| Compound | Case | Method | Remark | Charge state with minimum formation energy at the GaN VBM [e] | Stable defect charge state at E_F = E_C of GaN [e] |
|---|---|---|---|---|---|
| near-interfacial oxygen vacancy in the SiO2/GaN(1-100) system | 0.7 Å from interface 1 in a-SiO2, coordinated by 1 Ga and 1 Si | HISS | one site in one model; shallow levels aren't counted | 2 | 0.00 |